Calculated properties

| Crystal | Space group | Case | Theory | Remark | Result |
|---|---|---|---|---|---|
| O vacancy near the interface of nitrided SiO2 on 4H-SiC(11-20) | - | z = 3.4 Å into a-SiO2 (z = 0 at interface 1), bonding neighbors: 2 Si | HSE06 | one site in one model; this method missed its lab check | isotropic Si-29 hyperfine coupling of the atom with the most spin (charge state +1) -374.8 MHz |
| reaction Cu(dmap)2* → Cu(dmap)* + dmap* on Al-terminated θ-CuAl2(001) precovered with 2.7 C2H5 per nm² | - | 1.83 nm² cell, dmap: 1-dimethylamino-2-propoxide | RPBE//rev-vdW-DF2 | the surface itself rearranges; an adsorbed state may be short-lived; the saddle has no imaginary mode on a rigid slab | activation barrier from the adsorbed reactant 0.04 eV |
| the gas-phase dissociative ionization e⁻ + AsCl2(NiPr2) → AsCl(NiPr2)⁺ + Cl + 2 e⁻ | - | - | ωB97M-V//ωB97X-D3(BJ) | not checked against measurements | thermochemical threshold energy at 0 K 9.92 eV |
| amorphous In-Ga-O with In:Ga = 1:1 | - | H atom (neighbours Ga at 1.64 Å (which has 4 O), In at 2.09 Å (5 O); nearest O at 2.48 and 2.54 Å) at an O vacancy with one H 3.3 Å away (charge -1; as H on metal; the missing O was bonded to 1 In and 2 Ga; the metals nearest to the vacant site are In at 1.5 Å, Ga at 1.7 Å, Ga at 2.7 Å, Ga at 3.5 Å and In at 3.7 Å) | LAK on r2SCAN geometries | such values missed their lab check, which had only other elements; a learned potential made the glass; metals trap two of the electrons, and in HSE06 such forms are almost never as stable as charge +1 | quadrupole coupling C_Q of ²H 0.071 MHz; field-gradient asymmetry η 0.17 |
| amorphous Ga-Zn-O with Ga:Zn = 1:1 | - | Zn atom (bonded to 5 O at 1.93 to 2.28 Å), quenched structure 5, no defects | r2SCAN | such values missed their lab check; a learned potential made the glass | quadrupole coupling C_Q of ⁶⁷Zn 20.1 MHz; field-gradient asymmetry η 0.51 |
| amorphous In-Ga-Zn oxide (In:Ga:Zn = 1:3:6) | - | O atom (bonded to 4 Zn; 2.15 Å from the defect) at an O vacancy (charge +2; the missing O was bonded to 1 Ga and 3 Zn; nearest metals Zn at 2.0 Å, Zn at 2.0 Å, Ga at 2.2 Å, Zn at 2.8 Å and Ga at 3.0 Å) | r2SCAN | such values missed their lab check; a learned potential made the glass; includes a lasting rearrangement of the glass | quadrupole coupling C_Q of ¹⁷O 2.19 MHz; field-gradient asymmetry η 0.25 |
| sapphire (aluminum(III) oxide) | - | niobium incorporated on the aluminum sublattice (NbAl), total spin moment of 0 μB in the +2 charge state and 1 μB in the +1 charge state | HSE06 | such barriers missed their lab check, and real ones can be far lower | Marcus capture barrier (electron capture at charge +2) 2.23 eV; classical capture barrier from the configuration-coordinate curves (hole capture at charge +1) 1.32 eV; Marcus capture barrier (hole capture at charge +1) 1.12 eV |
| single magnesium adatom on a bare GaN(10-10) surface | - | - | transition-state theory on r2SCAN+rVV10 | this method missed its lab check on barriers; a lower site may have been missed; the adatom is metastable, as it's lower once it enters or rearranges the surface; the prefactor is assumed, and may be tenfold off | rate per path of hopping in the easiest direction (25 °C) 5.9e+07 s⁻¹; rate per path of hopping in the easiest direction (100 °C) 7.6e+08 s⁻¹; rate per path of hopping in the easiest direction (250 °C) 1.5e+10 s⁻¹; rate per path of hopping in the easiest direction (400 °C) 8.4e+10 s⁻¹ |
| the reaction H2* → 2 H* on Ru/Si-terminated CsCl-type RuSi(110) precovered with 14.4 H per nm² | - | 0.97 nm² cell | RPBE//rev-vdW-DF2 | not checked against measurements | reaction energy (each species adsorbed separately) 0.09 eV |
| gaseous V(NH2)4 | - | name: tetraamidovanadium | binary-encounter-Bethe (BEB) theory on G0W0 levels//ωB97X-D3(BJ) | not checked against measurements | electron-impact ionization rate coefficient (Maxwellian electrons, kT = 2 eV) 7e-16 m³/s; electron-impact ionization rate coefficient (Maxwellian electrons, kT = 3 eV) 4.7e-15 m³/s; electron-impact ionization rate coefficient (Maxwellian electrons, kT = 5 eV) 2.6e-14 m³/s; electron-impact ionization rate coefficient (Maxwellian electrons, kT = 10 eV) 1.2e-13 m³/s |
| α-cristobalite SiO2(101) with 4.9 single silanols per nm² | - | reaction O-Nb(OEt)4* + H2O → O-Nb(OH)(OEt)3* + EtOH (co-reactant's ligand exchange; following O-H* + Nb(OEt)5 → O-Nb(OEt)4* + EtOH; the grafted Nb is bonded to one O and one OH of the surface), 1.63 nm² cell | RPBE//r2SCAN+rVV10 | r2SCAN+rVV10 missed its lab check on barriers; the path ends above the lowest product, and the step's own rise may be far lower | overall barrier (largest rise from any state to a later one, desorption included) 0.37 eV |
| InAl3P4 | P-43m | selenium incorporated on the phosphorus sublattice (SeP), ordered structure, atoms exchanged with the bulk elements | HSE06 | not checked against measurements | formation energy with Fermi level in mid gap -0.34 eV; most stable charge with Fermi level in mid gap 1 e; formation energy with Fermi level at valence band top (charge +1) -1.54 eV |
| In-Ga-Zn oxide (amorphous, 2:1:3 metal atomic ratio) | - | In atom (bonded to 6 O; 3.94 Å from the defect) at an O vacancy holding one H (charge -1; as H on metal; the missing O was bonded to 1 Ga and 3 Zn; nearest metals Ga at 1.8 Å, Zn at 1.9 Å, Zn at 2.5 Å, Zn at 2.9 Å and Zn at 3.3 Å) | r2SCAN | such values missed their lab check, which had only other elements; a learned potential made the glass; it may ionize in a larger cell; metals trap two of the electrons, and in HSE06 such forms are almost never as stable as charge +1 | quadrupole coupling C_Q of ¹¹⁵In -350 MHz; field-gradient asymmetry η 0.20 |
| Ru(0001) with no preadsorbed species | - | band of the W-F stretch of F bonded to Ru and W (the higher in wavenumber of 2 such; one mode per cell) at the reacting site before the step WF5* → WF4* + F* (earlier: WF6 dissociates at its bond to F), A_cell = 1.0 nm² | r2SCAN+rVV10 | - | mean length of the stretching bonds 2.021 Å; Cartesian force constant between the bond's two atoms (along the bond) 7.7 eV/Å²; share of the named motion in the band 63 % |
| In-Ga-Zn oxide (amorphous, 1:2:1 metal atomic ratio) | - | Zn atom (bonded to 4 O; 2.41 Å from the defect) at interstitial H (charge -1; as H on metal; nearest metals Zn at 1.7 Å, Ga at 1.9 Å, Zn at 2.4 Å, Ga at 2.5 Å and In at 3.4 Å) | r2SCAN | not checked against measurements; a learned potential made the glass; usually not the lowest form at this charge; without the cell's charged background, about 0.2 eV higher per unit of positive charge; with the core hole its sign may differ | initial-state Zn 1s binding-energy shift (relative to its element's mean in the defect-free film) -0.17 eV; initial-state Zn 1s binding-energy shift (relative to the same atom without the defect) -0.04 eV |
| diamond-cubic germanium | Fd-3m | boron–nitrogen defect pair (BGe–NGe), total spin moment of 0 μB in the 0 charge state and 1 μB in the -1 charge state | HSE06 | the pair isn't bound at some charges; from an extrapolated curve; such barriers missed their lab check, and real ones can be far lower | classical capture barrier from the configuration-coordinate curves (electron capture at charge 0) 0.17 eV; classical capture barrier from the configuration-coordinate curves (hole capture at charge -1) 0.63 eV |